Relaxed structures from a DFT study of H at the Σ13 (510)[001] symmetric tilt grain boundary in bcc W

They can include metastable forms and reference structures, such as a clean host or a free molecule. Learned potentials proposed many of the starting structures, and made any amorphous part.

A periodic cell (1 H and 126 W atoms), relaxed in r2SCAN with the first 18 atoms held:
127
Lattice="4.7535 8.0794 0 -4.7535 8.0794 0 0 0 26.6364" pbc="T T T"
W -0.792 2.791 0
W -0.792 6.003 0
W 2.376 6.003 0
W -2.376 10.87 0
W 0.792 10.87 0
W 0.792 14.082 0
W -2.376 7.832 1.284
W 0.792 7.831 1.284
W 3.961 7.832 1.284
W -2.376 4.611 1.627
W 0.792 4.61 1.627
W -0.792 12.69 1.627
W -2.376 4.611 25.009
W 0.792 4.61 25.009
W -0.792 12.69 25.009
W -2.376 7.832 25.352
W 0.792 7.831 25.352
W 3.961 7.832 25.352
W 0.79 1.624 2.248
W -0.794 9.704 2.248
W 2.375 9.704 2.248
W -0.793 6.507 3
W 2.376 6.507 3
W 0.791 14.587 3
W -0.793 3.419 3.505
W -2.378 11.499 3.505
W 0.791 11.499 3.505
W -2.378 8.414 4.209
W 0.791 8.413 4.209
W 3.96 8.413 4.209
W -2.377 5.273 4.791
W 0.791 5.273 4.792
W -0.793 13.352 4.791
W 0.79 2.185 5.393
W -0.794 10.264 5.393
W 2.374 10.264 5.394
W -3.963 7.146 6.039
W -0.794 7.145 6.04
W 2.375 7.145 6.04
W -0.794 4.04 6.654
W 2.375 4.04 6.654
W 0.791 12.12 6.654
W -2.377 9.015 7.268
W 0.791 9.015 7.269
W 3.96 9.015 7.268
W -2.376 5.895 7.911
W 0.792 5.896 7.914
W -0.794 13.975 7.912
W 0.791 2.807 8.516
W -0.793 10.888 8.516
W 2.374 10.887 8.518
W -3.964 7.748 9.094
W -0.791 7.748 9.097
W 2.373 7.748 9.099
W -0.789 4.659 9.803
W 2.374 4.658 9.805
W 0.79 12.741 9.802
W -0.798 1.576 10.309
W -2.379 9.653 10.309
W 0.79 9.654 10.315
W -2.365 6.458 11.03
W -0.801 14.539 11.044
W 0.792 6.457 11.061
W 0.793 3.465 11.688
W -0.795 11.549 11.683
W 2.378 11.558 11.69
W -3.956 8.33 12.011
W -0.79 8.327 12.028
W 2.372 8.326 12.033
W -0.79 2.074 13.317
W -0.777 5.293 13.321
W 2.379 5.29 13.322
H -3.275 7.075 13.318
W -2.369 10.154 13.318
W 0.795 10.164 13.318
W 0.784 13.377 13.325
W -3.949 8.333 14.624
W -0.779 8.327 14.605
W 2.384 8.329 14.603
W 0.797 3.463 14.949
W 2.382 11.556 14.947
W -0.791 11.546 14.954
W -2.357 6.46 15.604
W 0.801 6.458 15.573
W -0.793 14.539 15.591
W -0.793 1.576 16.328
W -2.373 9.652 16.327
W 0.795 9.653 16.321
W -0.785 4.659 16.831
W 2.379 4.658 16.831
W 0.795 12.741 16.833
W -3.959 7.748 17.542
W -0.786 7.747 17.538
W 2.378 7.747 17.538
W 0.795 2.807 18.119
W -0.789 10.888 18.12
W 2.378 10.888 18.118
W -2.371 5.895 18.725
W 0.797 5.895 18.722
W -0.789 13.974 18.724
W -2.373 9.014 19.368
W 0.795 9.015 19.367
W 3.964 9.015 19.368
W -0.79 4.04 19.982
W -2.374 12.119 19.982
W 0.794 12.12 19.982
W -3.959 7.145 20.597
W -0.79 7.145 20.596
W 2.378 7.145 20.597
W 0.793 2.184 21.243
W -0.792 10.264 21.243
W 2.377 10.264 21.243
W -2.374 5.273 21.846
W 0.795 5.272 21.845
W -0.79 13.352 21.846
W -2.375 8.414 22.427
W 0.793 8.413 22.427
W 3.962 8.413 22.427
W -0.791 3.419 23.131
W -2.375 11.498 23.132
W 0.794 11.498 23.131
W -0.791 6.507 23.636
W 2.378 6.507 23.636
W 0.794 14.587 23.636
W 0.791 1.623 24.389
W -0.794 9.703 24.389
W 2.375 9.703 24.389

A periodic cell (1 H and 126 W atoms), relaxed in r2SCAN with the first 18 atoms held:
127
Lattice="4.7535 8.0794 0 -4.7535 8.0794 0 0 0 26.6364" pbc="T T T"
W -0.792 2.791 0
W -0.792 6.003 0
W 2.376 6.003 0
W -2.376 10.87 0
W 0.792 10.87 0
W 0.792 14.082 0
W -2.376 7.832 1.284
W 0.792 7.831 1.284
W 3.961 7.832 1.284
W -2.376 4.611 1.627
W 0.792 4.61 1.627
W -0.792 12.69 1.627
W -2.376 4.611 25.009
W 0.792 4.61 25.009
W -0.792 12.69 25.009
W -2.376 7.832 25.352
W 0.792 7.831 25.352
W 3.961 7.832 25.352
W 0.791 1.624 2.245
W -0.794 9.704 2.245
W 2.375 9.703 2.245
W -0.793 6.506 2.999
W 2.376 6.506 2.998
W 0.792 14.586 2.999
W -0.794 3.418 3.503
W -2.377 11.498 3.503
W 0.791 11.498 3.504
W -2.378 8.413 4.208
W 0.791 8.413 4.208
W 3.96 8.412 4.208
W -2.378 5.272 4.789
W 0.792 5.271 4.787
W -0.793 13.351 4.789
W 0.79 2.183 5.39
W -0.795 10.263 5.39
W 2.375 10.263 5.39
W -3.963 7.144 6.038
W -0.795 7.145 6.036
W 2.376 7.145 6.036
W -0.794 4.039 6.651
W 2.376 4.039 6.651
W 0.791 12.117 6.65
W -2.379 9.014 7.266
W 0.791 9.014 7.265
W 3.961 9.015 7.266
W -2.38 5.894 7.909
W 0.791 5.896 7.899
W -0.791 13.974 7.908
W 0.79 2.803 8.509
W -0.793 10.882 8.514
W 2.373 10.882 8.514
W -3.963 7.747 9.098
W -0.799 7.749 9.091
W 2.379 7.749 9.091
W -0.799 4.654 9.785
W 2.381 4.653 9.785
W 0.791 12.737 9.801
W -0.797 1.569 10.315
W -2.377 9.649 10.315
W 0.79 9.648 10.315
W 0.79 6.482 10.986
W -2.377 6.453 11.054
W -0.796 14.532 11.054
W 0.792 3.451 11.66
W -0.793 11.549 11.685
W 2.377 11.549 11.685
W -3.967 8.326 12.031
W -0.802 8.319 12.035
W 2.376 8.319 12.035
H 0.792 5.323 12.494
W -0.791 2.09 13.321
W -2.376 10.169 13.321
W 0.793 10.16 13.317
W 0.792 13.387 13.286
W -0.869 5.325 13.471
W 2.449 5.324 13.472
W -3.955 8.336 14.601
W -0.783 8.343 14.608
W 2.381 8.343 14.608
W 0.797 3.466 14.971
W -0.783 11.545 14.961
W 2.376 11.545 14.961
W -2.371 6.466 15.583
W 0.799 6.473 15.601
W -0.784 14.545 15.583
W -0.787 1.573 16.328
W -2.374 9.652 16.328
W 0.796 9.656 16.33
W -0.791 4.663 16.841
W 2.382 4.663 16.841
W 0.795 12.742 16.837
W -3.958 7.748 17.542
W -0.789 7.751 17.544
W 2.381 7.75 17.544
W 0.795 2.809 18.122
W -0.79 10.887 18.124
W 2.38 10.887 18.124
W -2.373 5.897 18.728
W 0.796 5.897 18.729
W -0.788 13.977 18.728
W -2.374 9.016 19.371
W 0.796 9.017 19.373
W 3.965 9.016 19.371
W -0.789 4.041 19.986
W -2.374 12.12 19.986
W 0.795 12.121 19.984
W -3.959 7.146 20.6
W -0.79 7.146 20.6
W 2.379 7.146 20.6
W 0.793 2.186 21.245
W -0.791 10.265 21.246
W 2.378 10.265 21.246
W -2.374 5.273 21.848
W 0.795 5.273 21.848
W -0.79 13.353 21.848
W -2.375 8.414 22.429
W 0.794 8.414 22.429
W 3.963 8.414 22.429
W -0.791 3.419 23.133
W -2.375 11.499 23.133
W 0.794 11.498 23.134
W -0.791 6.508 23.638
W 2.378 6.508 23.638
W 0.794 14.587 23.638
W 0.791 1.623 24.39
W -0.794 9.703 24.391
W 2.375 9.703 24.391

A periodic cell (1 H and 126 W atoms), relaxed in r2SCAN with the first 18 atoms held:
127
Lattice="4.7535 8.0794 0 -4.7535 8.0794 0 0 0 26.6364" pbc="T T T"
W -0.792 2.791 0
W -0.792 6.003 0
W 2.376 6.003 0
W -2.376 10.87 0
W 0.792 10.87 0
W 0.792 14.082 0
W -2.376 7.832 1.284
W 0.792 7.831 1.284
W 3.961 7.832 1.284
W -2.376 4.611 1.627
W 0.792 4.61 1.627
W -0.792 12.69 1.627
W -2.376 4.611 25.009
W 0.792 4.61 25.009
W -0.792 12.69 25.009
W -2.376 7.832 25.352
W 0.792 7.831 25.352
W 3.961 7.832 25.352
W 0.791 1.625 2.246
W -0.794 9.704 2.245
W 2.375 9.704 2.246
W -0.793 6.508 2.999
W 2.376 6.509 2.999
W 0.791 14.588 2.999
W -0.793 3.421 3.503
W -2.377 11.5 3.504
W 0.791 11.501 3.503
W -2.378 8.417 4.208
W 0.791 8.417 4.208
W 3.96 8.416 4.208
W -2.378 5.276 4.789
W 0.792 5.276 4.788
W -0.793 13.356 4.79
W 0.79 2.188 5.391
W -0.794 10.268 5.39
W 2.375 10.268 5.391
W -3.964 7.15 6.038
W -0.794 7.15 6.037
W 2.376 7.151 6.037
W -0.793 4.045 6.651
W 2.376 4.045 6.65
W 0.791 12.124 6.65
W -2.378 9.021 7.267
W 0.791 9.021 7.267
W 3.96 9.021 7.265
W -2.38 5.902 7.904
W 0.794 5.902 7.904
W -0.793 13.98 7.911
W 0.79 2.812 8.512
W -0.794 10.892 8.512
W 2.375 10.891 8.513
W -3.966 7.755 9.094
W -0.794 7.753 9.091
W 2.378 7.755 9.094
W -0.793 4.657 9.777
W 2.378 4.664 9.799
W 0.789 12.744 9.799
W -0.794 1.582 10.315
W -2.382 9.668 10.309
W 0.793 9.668 10.309
W -2.399 6.468 11.023
W 0.812 6.468 11.023
W -0.794 14.544 11.058
W 0.787 3.494 11.695
W -0.793 11.559 11.687
W 2.382 11.572 11.695
W -3.966 8.338 12.033
W 2.371 8.338 12.033
W -0.798 8.395 12.018
H -0.794 6.501 12.169
W -0.791 2.073 13.325
W 2.379 5.306 13.299
W -2.382 10.17 13.323
W 0.798 10.169 13.322
W 0.788 13.386 13.3
W -0.794 5.231 13.571
W -3.955 8.328 14.603
W 2.383 8.327 14.603
W -0.786 8.354 14.611
W -0.788 11.56 14.948
W 0.799 3.457 14.971
W 2.378 11.536 14.971
W -2.368 6.462 15.586
W 0.797 6.462 15.585
W -0.785 14.541 15.578
W -0.788 1.567 16.331
W -2.371 9.65 16.328
W 0.794 9.649 16.328
W -0.789 4.658 16.849
W 2.382 4.661 16.837
W 0.794 12.74 16.837
W -3.956 7.744 17.54
W -0.788 7.747 17.543
W 2.38 7.744 17.539
W 0.795 2.804 18.123
W -0.789 10.886 18.121
W 2.379 10.884 18.123
W -2.372 5.895 18.727
W 0.796 5.894 18.726
W -0.788 13.974 18.726
W -2.373 9.014 19.371
W 0.796 9.014 19.371
W 3.965 9.012 19.37
W -0.789 4.037 19.988
W -2.374 12.119 19.984
W 0.795 12.119 19.984
W -3.959 7.145 20.599
W -0.79 7.144 20.599
W 2.379 7.145 20.599
W 0.793 2.184 21.245
W -0.791 10.263 21.244
W 2.378 10.263 21.245
W -2.374 5.272 21.847
W 0.795 5.272 21.847
W -0.79 13.351 21.847
W -2.375 8.412 22.428
W 0.794 8.413 22.428
W 3.963 8.413 22.428
W -0.791 3.418 23.133
W -2.375 11.498 23.133
W 0.794 11.498 23.132
W -0.791 6.507 23.637
W 2.378 6.507 23.638
W 0.794 14.587 23.637
W 0.791 1.623 24.39
W -0.793 9.703 24.39
W 2.375 9.702 24.39

A periodic cell (1 H and 126 W atoms), relaxed in r2SCAN with the first 18 atoms held:
127
Lattice="4.7535 8.0794 0 -4.7535 8.0794 0 0 0 26.6364" pbc="T T T"
W -0.792 2.791 0
W -0.792 6.003 0
W 2.376 6.003 0
W -2.376 10.87 0
W 0.792 10.87 0
W 0.792 14.082 0
W -2.376 7.832 1.284
W 0.792 7.831 1.284
W 3.961 7.832 1.284
W -2.376 4.611 1.627
W 0.792 4.61 1.627
W -0.792 12.69 1.627
W -2.376 4.611 25.009
W 0.792 4.61 25.009
W -0.792 12.69 25.009
W -2.376 7.832 25.352
W 0.792 7.831 25.352
W 3.961 7.832 25.352
W 0.79 1.624 2.249
W -0.794 9.704 2.249
W 2.375 9.704 2.248
W -0.793 6.508 3
W 2.376 6.508 3
W 0.792 14.587 3
W -0.793 3.42 3.506
W -2.378 11.499 3.506
W 0.791 11.499 3.506
W -2.378 8.414 4.21
W 0.791 8.414 4.21
W 3.96 8.414 4.21
W -2.377 5.274 4.792
W 0.792 5.274 4.792
W -0.793 13.354 4.792
W 0.79 2.185 5.394
W -0.794 10.265 5.394
W 2.375 10.265 5.393
W -3.963 7.146 6.04
W -0.794 7.146 6.04
W 2.375 7.147 6.041
W -0.793 4.041 6.655
W 2.375 4.042 6.654
W 0.791 12.121 6.655
W -2.378 9.016 7.269
W 0.791 9.016 7.269
W 3.96 9.016 7.269
W -2.378 5.898 7.913
W 0.792 5.897 7.915
W -0.794 13.976 7.915
W 0.79 2.809 8.518
W -0.794 10.888 8.518
W 2.375 10.889 8.516
W -3.964 7.749 9.097
W -0.793 7.749 9.096
W 2.375 7.748 9.101
W -0.793 4.662 9.804
W 2.375 4.66 9.804
W 0.79 12.741 9.804
W -0.798 1.577 10.311
W -2.379 9.656 10.309
W 0.793 9.657 10.311
W -2.379 6.456 11.049
W 0.794 6.457 11.061
W -0.798 14.537 11.062
W 0.791 3.473 11.688
W -0.792 11.553 11.688
W 2.376 11.556 11.687
W -3.982 8.327 12.014
W -0.78 8.327 12.012
W 2.371 8.332 12.033
W -0.796 2.085 13.318
W -0.795 5.302 13.322
W 2.375 5.278 13.321
H -2.372 8.217 13.318
W -2.376 10.168 13.318
W 0.797 10.164 13.318
W 0.793 13.381 13.322
W -3.973 8.328 14.622
W -0.77 8.327 14.621
W 2.383 8.334 14.603
W 0.795 3.471 14.948
W -0.787 11.55 14.948
W 2.381 11.553 14.95
W -2.37 6.458 15.585
W 0.803 6.458 15.573
W -0.789 14.537 15.573
W -0.792 1.577 16.326
W -2.373 9.655 16.328
W 0.799 9.655 16.325
W -0.788 4.662 16.831
W 2.38 4.66 16.831
W 0.794 12.741 16.831
W -3.959 7.748 17.539
W -0.787 7.748 17.539
W 2.38 7.747 17.535
W 0.794 2.809 18.118
W -0.789 10.888 18.118
W 2.379 10.889 18.119
W -2.372 5.897 18.723
W 0.797 5.896 18.721
W -0.788 13.976 18.721
W -2.373 9.016 19.367
W 0.795 9.015 19.367
W 3.965 9.015 19.367
W -0.789 4.041 19.981
W -2.374 12.121 19.982
W 0.794 12.12 19.981
W -3.959 7.146 20.596
W -0.79 7.146 20.596
W 2.379 7.146 20.595
W 0.793 2.185 21.242
W -0.791 10.265 21.242
W 2.378 10.265 21.243
W -2.374 5.273 21.845
W 0.795 5.273 21.845
W -0.79 13.353 21.845
W -2.375 8.414 22.426
W 0.794 8.414 22.426
W 3.963 8.414 22.426
W -0.791 3.419 23.131
W -2.375 11.499 23.131
W 0.794 11.499 23.131
W -0.791 6.508 23.636
W 2.378 6.508 23.636
W 0.794 14.587 23.636
W 0.791 1.623 24.389
W -0.794 9.703 24.389
W 2.375 9.703 24.389

A periodic cell (1 H and 125 W atoms), relaxed in r2SCAN with the first 18 atoms held:
126
Lattice="4.7535 8.0794 0 -4.7535 8.0794 0 0 0 26.6364" pbc="T T T"
W -0.792 2.791 0
W -0.792 6.003 0
W 2.376 6.003 0
W -2.376 10.87 0
W 0.792 10.87 0
W 0.792 14.082 0
W -2.376 7.832 1.284
W 0.792 7.831 1.284
W 3.961 7.832 1.284
W -2.376 4.611 1.627
W 0.792 4.61 1.627
W -0.792 12.69 1.627
W -2.376 4.611 25.009
W 0.792 4.61 25.009
W -0.792 12.69 25.009
W -2.376 7.832 25.352
W 0.792 7.831 25.352
W 3.961 7.832 25.352
W 0.791 1.627 2.262
W -0.793 9.707 2.266
W 2.375 9.707 2.267
W -0.793 6.516 3.012
W 2.376 6.517 3.012
W 0.791 14.596 3.019
W -0.794 3.431 3.527
W -2.377 11.511 3.526
W 0.791 11.509 3.525
W -2.379 8.427 4.229
W 0.791 8.426 4.229
W 3.961 8.428 4.229
W -2.378 5.29 4.815
W 0.792 5.291 4.815
W -0.792 13.37 4.815
W 0.79 2.206 5.418
W -0.794 10.284 5.422
W 2.374 10.284 5.422
W -3.963 7.171 6.087
W -0.794 7.167 6.067
W 2.375 7.167 6.067
W -0.793 4.065 6.692
W 2.374 4.065 6.691
W 0.79 12.145 6.685
W -2.383 9.041 7.299
W 0.791 9.037 7.296
W 3.965 9.041 7.3
W -2.384 5.927 7.949
W -0.788 14.006 7.95
W 0.791 5.933 7.952
W 0.791 2.836 8.552
W -0.801 10.918 8.553
W 2.381 10.918 8.552
W -0.81 7.779 9.134
W 2.39 7.779 9.134
W -3.964 7.792 9.204
W -0.808 4.719 9.851
W 2.39 4.72 9.851
W 0.79 12.785 9.852
W 0.79 9.683 10.321
W -0.764 1.603 10.362
W -2.412 9.684 10.361
W -2.425 6.534 11.128
W 0.789 6.486 11.094
W -0.749 14.614 11.132
W 0.792 3.492 11.681
W -0.793 11.572 11.702
W 2.375 11.574 11.702
W -0.799 8.359 12.025
W 2.371 8.359 12.025
H -3.961 6.885 12.45
W -0.77 2.058 13.273
W -0.786 5.292 13.316
W 2.369 5.293 13.316
W -2.398 10.14 13.276
W 0.793 10.143 13.316
W 0.792 13.265 13.39
W -3.957 8.203 14.308
W -0.775 8.3 14.575
W 2.372 8.301 14.575
W 0.795 3.417 14.91
W -0.799 11.497 14.938
W 2.39 11.497 14.938
W -2.376 6.431 15.522
W 0.798 6.424 15.545
W -0.782 14.51 15.522
W -0.761 1.511 16.253
W -2.402 9.59 16.251
W 0.796 9.618 16.304
W -0.787 4.622 16.795
W 2.377 4.622 16.796
W 0.795 12.709 16.797
W -3.958 7.716 17.438
W -0.792 7.715 17.498
W 2.383 7.715 17.498
W 0.795 2.767 18.074
W -0.794 10.855 18.084
W 2.383 10.855 18.084
W -2.375 5.869 18.686
W 0.796 5.868 18.692
W -0.787 13.948 18.685
W -2.376 8.988 19.326
W 0.795 8.988 19.34
W 3.967 8.988 19.327
W -0.79 4.016 19.949
W -2.375 12.096 19.95
W 0.794 12.094 19.952
W -3.959 7.124 20.553
W -0.791 7.125 20.568
W 2.379 7.125 20.569
W 0.793 2.165 21.215
W -0.792 10.246 21.216
W 2.379 10.245 21.216
W -2.375 5.258 21.824
W 0.794 5.258 21.825
W -0.79 13.338 21.824
W -2.376 8.399 22.405
W 0.793 8.399 22.407
W 3.963 8.399 22.406
W -0.791 3.411 23.112
W -2.376 11.49 23.114
W 0.793 11.49 23.115
W -0.791 6.5 23.625
W 2.378 6.5 23.626
W 0.793 14.581 23.62
W 0.791 1.618 24.373
W -0.794 9.698 24.371
W 2.376 9.698 24.371

A periodic cell (1 H and 126 W atoms), relaxed in r2SCAN with the first 18 atoms held:
127
Lattice="4.7535 8.0794 0 -4.7535 8.0794 0 0 0 26.6364" pbc="T T T"
W -0.792 2.791 0
W -0.792 6.003 0
W 2.376 6.003 0
W -2.376 10.87 0
W 0.792 10.87 0
W 0.792 14.082 0
W -2.376 7.832 1.284
W 0.792 7.831 1.284
W 3.961 7.832 1.284
W -2.376 4.611 1.627
W 0.792 4.61 1.627
W -0.792 12.69 1.627
W -2.376 4.611 25.009
W 0.792 4.61 25.009
W -0.792 12.69 25.009
W -2.376 7.832 25.352
W 0.792 7.831 25.352
W 3.961 7.832 25.352
W 0.79 1.624 2.249
W -0.794 9.704 2.249
W 2.374 9.703 2.248
W -0.794 6.507 3
W 2.376 6.507 3
W 0.791 14.586 3
W -0.794 3.419 3.506
W -2.378 11.499 3.506
W 0.791 11.498 3.506
W -2.379 8.413 4.211
W 0.79 8.413 4.21
W 3.959 8.413 4.21
W -2.378 5.273 4.793
W 0.791 5.273 4.793
W -0.794 13.352 4.793
W 0.789 2.184 5.393
W -0.795 10.264 5.394
W 2.374 10.264 5.394
W -3.964 7.145 6.042
W -0.795 7.145 6.041
W 2.374 7.145 6.041
W -0.795 4.04 6.656
W 2.375 4.04 6.656
W 0.79 12.12 6.655
W -2.379 9.015 7.27
W 0.79 9.014 7.269
W 3.96 9.015 7.27
W -2.379 5.895 7.916
W 0.79 5.897 7.914
W -0.794 13.975 7.916
W 0.789 2.807 8.515
W -0.795 10.886 8.519
W 2.373 10.887 8.519
W -3.964 7.747 9.102
W -0.796 7.748 9.098
W 2.375 7.748 9.098
W -0.797 4.659 9.806
W 2.377 4.659 9.806
W 0.79 12.739 9.808
W -0.797 1.572 10.314
W -2.379 9.651 10.314
W 0.789 9.653 10.313
W 0.79 6.463 11.036
W -2.382 6.459 11.061
W -0.793 14.538 11.061
W 0.791 3.46 11.67
W -0.792 11.547 11.688
W 2.373 11.548 11.688
W -3.968 8.336 12.034
W -0.808 8.337 12.03
W 2.382 8.338 12.029
H 0.79 6.385 13.047
W -0.793 2.093 13.32
W -0.813 5.319 13.323
W 2.391 5.318 13.321
W -2.378 10.172 13.32
W 0.791 10.151 13.319
W 0.789 13.37 13.323
W -3.957 8.336 14.601
W -0.793 8.332 14.61
W 2.383 8.332 14.609
W 0.795 3.479 14.952
W -0.787 11.542 14.955
W 2.376 11.542 14.955
W -2.373 6.458 15.569
W 0.797 6.473 15.605
W -0.787 14.537 15.568
W -0.791 1.574 16.322
W -2.374 9.654 16.322
W 0.794 9.654 16.326
W -0.793 4.662 16.831
W 2.38 4.662 16.831
W 0.793 12.742 16.828
W -3.959 7.748 17.533
W -0.793 7.75 17.538
W 2.381 7.75 17.538
W 0.793 2.809 18.117
W -0.792 10.888 18.119
W 2.378 10.888 18.119
W -2.375 5.897 18.719
W 0.795 5.897 18.724
W -0.789 13.976 18.719
W -2.376 9.016 19.366
W 0.794 9.016 19.367
W 3.964 9.016 19.366
W -0.791 4.042 19.98
W 2.378 4.042 19.98
W 0.793 12.121 19.981
W -3.96 7.147 20.594
W -0.792 7.146 20.595
W 2.378 7.146 20.595
W 0.792 2.186 21.242
W -0.793 10.265 21.242
W 2.377 10.265 21.242
W -2.375 5.274 21.844
W 0.794 5.273 21.845
W -0.791 13.353 21.844
W -2.376 8.414 22.426
W 0.793 8.414 22.426
W 3.962 8.414 22.426
W -0.791 3.42 23.13
W -2.376 11.499 23.13
W 0.793 11.499 23.131
W -0.791 6.508 23.636
W 2.378 6.508 23.636
W 0.793 14.587 23.636
W 0.79 1.624 24.389
W -0.794 9.703 24.389
W 2.375 9.703 24.389

A slab (126 W atoms), relaxed in r2SCAN with the first 18 atoms held:
126
Lattice="4.7535 8.0794 0 -4.7535 8.0794 0 0 0 38.36" pbc="T T F"
W -2.378 4.613 16.933
W 0.791 4.612 16.933
W -0.793 12.692 16.933
W -2.378 7.829 17.267
W 0.791 7.829 17.267
W 3.96 7.829 17.267
W -0.793 2.789 18.548
W -2.378 10.869 18.548
W 0.791 10.868 18.548
W -0.793 6.005 18.559
W 2.376 6.005 18.559
W 0.791 14.084 18.559
W -2.378 7.836 19.839
W 0.791 7.837 19.839
W 3.96 7.836 19.839
W -2.378 4.613 20.189
W 0.791 4.613 20.189
W -0.793 12.692 20.189
W -0.8 8.292 6.496
W 2.389 8.289 6.497
W -3.972 8.415 6.507
W 0.824 3.195 7.039
W -0.943 11.594 7.094
W 2.494 11.582 7.1
W -2.368 6.548 7.544
W 0.79 6.575 7.522
W -0.805 14.62 7.545
W 0.792 9.654 8.106
W -0.818 1.553 8.166
W -2.349 9.624 8.172
W 0.792 12.724 8.749
W -0.785 4.66 8.775
W 2.362 4.663 8.785
W -3.964 7.741 9.42
W -0.778 7.743 9.426
W 2.362 7.746 9.424
W 0.791 2.779 10.066
W -0.789 10.871 10.065
W 2.371 10.871 10.068
W -2.378 5.885 10.653
W 0.789 5.893 10.668
W -0.794 13.966 10.656
W -2.374 9.003 11.262
W 0.792 9.014 11.257
W 3.957 9.004 11.261
W -0.795 4.029 11.902
W -2.377 12.108 11.903
W 0.791 12.113 11.9
W -3.962 7.145 12.509
W -0.792 7.143 12.509
W 2.374 7.144 12.508
W 0.791 2.178 13.167
W -0.793 10.258 13.168
W 2.375 10.258 13.169
W -2.377 5.27 13.762
W 0.791 5.269 13.768
W -0.794 13.349 13.763
W -2.379 8.411 14.336
W 0.791 8.411 14.334
W 3.961 8.411 14.336
W -0.793 3.418 15.049
W -2.378 11.497 15.049
W 0.791 11.498 15.049
W -0.793 6.503 15.552
W 2.375 6.503 15.552
W 0.791 14.582 15.552
W 0.791 1.623 16.307
W -0.793 9.703 16.308
W 2.375 9.703 16.309
W 0.791 1.625 20.81
W -0.793 9.705 20.812
W 2.375 9.704 20.81
W -0.794 6.515 21.559
W 2.375 6.515 21.561
W 0.791 14.595 21.562
W -0.794 3.424 22.067
W -2.378 11.504 22.067
W 0.791 11.505 22.065
W -2.379 8.418 22.772
W 0.79 8.418 22.773
W 3.959 8.417 22.772
W -2.379 5.278 23.351
W 0.79 5.278 23.351
W -0.794 13.358 23.351
W 0.789 2.188 23.958
W -0.794 10.267 23.962
W 2.376 10.267 23.959
W -3.963 7.155 24.613
W -0.794 7.154 24.605
W 2.374 7.155 24.61
W -0.794 4.039 25.208
W 2.374 4.04 25.207
W 0.79 12.118 25.203
W -2.378 9.019 25.84
W 0.789 9.02 25.843
W 3.959 9.02 25.841
W -2.382 5.905 26.46
W 0.79 5.905 26.458
W -0.794 13.989 26.463
W 0.794 2.792 27.083
W -0.793 10.886 27.089
W 2.371 10.876 27.085
W -3.964 7.763 27.709
W -0.8 7.772 27.69
W 2.374 7.767 27.703
W -0.794 4.654 28.3
W 2.38 4.668 28.303
W 0.784 12.747 28.294
W -0.799 1.537 28.94
W -2.359 9.617 28.93
W 0.776 9.622 28.936
W -2.375 6.535 29.587
W 0.769 6.543 29.562
W -0.792 14.599 29.615
W 0.825 3.408 30.17
W -0.79 11.523 30.247
W 2.35 11.511 30.187
W -3.953 8.428 30.813
W -0.797 8.449 30.84
W 2.36 8.407 30.812
W -0.706 5.048 31.336
W 2.174 5.408 31.278
W 0.902 13.462 31.259
W -0.82 2.239 31.854
W -2.38 10.175 31.86
W 0.809 10.163 31.86

A slab (1 H and 126 W atoms), relaxed in r2SCAN with the first 18 atoms held:
127
Lattice="4.7535 8.0794 0 -4.7535 8.0794 0 0 0 38.36" pbc="T T F"
W -2.377 4.613 16.933
W 0.791 4.613 16.933
W -0.793 12.692 16.933
W -2.377 7.829 17.267
W 0.791 7.829 17.267
W 3.96 7.829 17.267
W -0.793 2.79 18.548
W -2.377 10.868 18.548
W 0.791 10.869 18.548
W -0.793 6.005 18.559
W 2.375 6.005 18.559
W 0.791 14.084 18.559
W -2.377 7.837 19.839
W 0.791 7.836 19.839
W 3.96 7.837 19.839
W -2.377 4.613 20.189
W 0.791 4.613 20.189
W -0.793 12.692 20.189
W -0.799 8.295 6.497
W 2.389 8.291 6.497
W -3.972 8.418 6.508
W 0.825 3.196 7.039
W -0.944 11.597 7.094
W 2.494 11.585 7.101
W -2.367 6.551 7.544
W 0.79 6.577 7.522
W -0.804 14.623 7.546
W 0.793 9.656 8.107
W -0.818 1.556 8.167
W -2.349 9.626 8.173
W 0.793 12.727 8.75
W -0.785 4.662 8.775
W 2.362 4.665 8.785
W -3.964 7.743 9.421
W -0.777 7.745 9.426
W 2.362 7.748 9.424
W 0.792 2.781 10.066
W -0.789 10.873 10.066
W 2.372 10.873 10.069
W -2.377 5.887 10.654
W 0.789 5.894 10.669
W -0.793 13.968 10.656
W -2.374 9.005 11.262
W 0.792 9.016 11.257
W 3.957 9.006 11.262
W -0.795 4.03 11.902
W -2.376 12.11 11.903
W 0.792 12.115 11.9
W -3.962 7.146 12.509
W -0.792 7.145 12.509
W 2.375 7.145 12.508
W 0.791 2.179 13.167
W -0.793 10.259 13.168
W 2.376 10.259 13.169
W -2.377 5.271 13.762
W 0.791 5.27 13.768
W -0.794 13.351 13.763
W -2.378 8.412 14.337
W 0.791 8.412 14.335
W 3.961 8.412 14.336
W -0.793 3.418 15.049
W -2.378 11.498 15.05
W 0.791 11.499 15.05
W -0.793 6.504 15.552
W 2.376 6.504 15.552
W 0.791 14.583 15.552
W 0.791 1.623 16.308
W -0.793 9.703 16.309
W 2.375 9.703 16.31
W 0.791 1.625 20.809
W -0.793 9.704 20.81
W 2.375 9.704 20.81
W -0.793 6.515 21.559
W 2.376 6.515 21.559
W 0.791 14.595 21.563
W -0.793 3.425 22.067
W -2.378 11.504 22.067
W 0.791 11.505 22.064
W -2.377 8.417 22.771
W 0.792 8.418 22.773
W 3.96 8.417 22.771
W 0.792 5.278 23.349
W -2.377 5.279 23.35
W -0.793 13.359 23.35
W 0.791 2.188 23.957
W -0.793 10.268 23.959
W 2.377 10.268 23.959
W -3.962 7.155 24.614
W -0.792 7.155 24.606
W 2.376 7.155 24.606
W -0.792 4.04 25.209
W 2.376 4.04 25.209
W 0.792 12.119 25.201
W -2.378 9.021 25.838
W 0.792 9.022 25.841
W 3.961 9.021 25.838
W -2.379 5.908 26.46
W 0.792 5.905 26.454
W -0.791 13.988 26.46
W 0.791 2.791 27.081
W -0.79 10.882 27.086
W 2.373 10.882 27.086
W -3.962 7.763 27.708
W -0.798 7.77 27.693
W 2.381 7.77 27.694
W -0.792 4.663 28.308
W 2.376 4.663 28.308
W 0.792 12.745 28.29
W -0.809 1.533 28.93
W -2.361 9.613 28.929
W 0.792 9.625 28.931
W 0.792 6.547 29.543
W -2.385 6.524 29.601
W -0.785 14.604 29.601
W 0.792 3.394 30.172
W -0.783 11.519 30.222
W 2.366 11.519 30.222
W -3.962 8.446 30.83
W -0.795 8.426 30.82
W 2.378 8.426 30.82
W 0.791 13.441 31.24
W -0.556 5.275 31.338
W 2.139 5.274 31.338
W -0.838 2.139 31.85
W -2.332 10.218 31.85
W 0.792 10.158 31.851
H 0.792 5.497 32.65
